Calculated properties

Crystal	Symmetry	Theory	Remark	Calculated band gap [eV]
orthorhombic ZnBeTe2	Pna21	HSE06	-	2.76
rhombohedral SmBrClF	R3m	HSE06	4f levels left out	5.23
Ca2HfSnO6	P21/c	HSE06	-	6.12
Ce2AsTe3	P-4m2	r2SCAN+rVV10	-	0.00
LaAu2As2	Cmcm	HSE06	-	0.00
C4H8ClN5	P-1	r2SCAN+rVV10	-	3.86
monoclinic Sr2CaPuO6	P21/c	HSE06	-	2.69
monoclinic K2Mn2CrO6	C2	HSE06	-	2.52
Sr2LaInSe5	Cmc21	HSE06	-	2.14
Y3Ni4Al2	C2/m	r²SCAN	-	0.00
tetragonal Cs2USe2Br2	I4/mmm	HSE06	-	1.98
cubic barium iron niobate (Ba2FeNbO6)	Fm-3m	HSE06	-	3.34